Ca4Ag3AuAs4 (calcium silver gold arsenide) (Imm2); HSE06; calculated band gap: 0.00 eV
HfMo2O8 (hafnium molybdenum oxide) (P-3m1); r2SCAN+D3(BJ); lowest optical phonon at the zone centre (negative if imaginary): 20.02 cm⁻¹